Computed values

wurtzite gallium mononitride, P on the N site next to Mn on the Ga site (PN–MnGa), charge +1, spin 3/2, about Cs symmetry, nucleus: Mn with 3 N at 1.88 to 1.89 Å and 1 P at 2.21 Å, part of the defect and with the most spin
functional: HSE06 hybrid DFT
remark: not checked against measurements
⁵⁵Mn quadrupole coupling constant CQ: -76.3 MHz
quadrupolar asymmetry parameter ηQ: 0.69